Simulation summary

Task: estimate the DFT (r2SCAN) result for the type-I clathrate Cu$_3$Ba$_4$Ge$_{20}$(110) surface (terminated by Ge over 2 Ge).
Answer: work function 4.5 eV

Task: estimate the DFT (r2SCAN) result for the Tb$_5$S$_7$(010) surface [No. 12] (terminated by Tb$_5$S$_7$ over Tb$_5$S$_7$).
Answer: work function 3.5 eV

Task: estimate the DFT (r2SCAN) result for the (10-1) surface of Rh3PtGe4 [Pm] (ending in Ge over Ge and 2 Rh).
Answer: work function 4.9 eV

Task: estimate the DFT (r2SCAN) result for the AuEuAs(10$\bar{1}$2) surface [No. 194] (terminated by AuAs over 2 Eu).
Answer: work function 3.6 eV

Task: estimate the DFT (r2SCAN) result for the In$_3$Sr$_7$O$_2$(110) surface [No. 65] (terminated by Sr over In, Sr and In).
Answer: work function 2.7 eV

Task: estimate the DFT (r2SCAN) result for the gamma-SnCu$_3$(111) surface [No. 225] (terminated by half a plane of Sn over Cu).
Answer: work function 4.7 eV

Task: estimate the DFT (r2SCAN) result for the Ir$_2$Mn(20$\bar{1}$) surface [No. 8] (terminated by 3 Ir over Mn$_2$Ir).
Answer: work function 5.4 eV

Q: What does DFT (r2SCAN) give for the Ti$_4$NiS$_8$(100) surface [No. 12] (terminated by S over S and NiTi$_2$)?
A: The work function is 5.3 eV.

Q: What does DFT (r2SCAN) give for the Zn$_4$PtPdLa$_2$(100) surface [No. 38] (terminated by half a plane of Zn over Zn and LaPd)?
A: The work function is 3.9 eV.

Q: What does DFT (r2SCAN) give for the (001) surface of Mg4Pt3Au [P4/mmm] (ending in Mg over Pt, Mg, Pt, Mg and Pt)?
A: The work function is 3.5 eV.

Task: estimate the DFT (r2SCAN) result for the Ru$_2$Ca$_3$O$_7$(100) surface [No. 13] (terminated by O over Ca).
Answer: work function 2.5 eV

Q: What does DFT (r2SCAN) give for the (001) surface of Y2BiO2 [I4/mmm] (ending in Y over 2 O)?
A: The work function is 4.0 eV.